First-principles data

LAK run on tetragonal TiVO4 (space group I-4m2, No. 119), at 16 GPa finished: calculated bandgap energy = 0.00 eV
r2SCAN run on orthorhombic Hf2ZrRuN4 (space group Pmmm, No. 47), (001)-plane biaxial strain: +1.6% finished: calculated bandgap energy = 0.00 eV